First-principles data

- MgZnSe2 (space group P-4m2), F on Se's site, an ordered alloy: DD-RSH-CAM distance from the F atom to its nearest neighbour, Mg (charge +1) 1.89 Å, displacement of the F atom from the lattice site (charge +1) 0.86 Å, distance from the F atom to its nearest neighbour, Mg (charge -1) 1.85 Å, displacement of the F atom from the lattice site (charge -1) 1.38 Å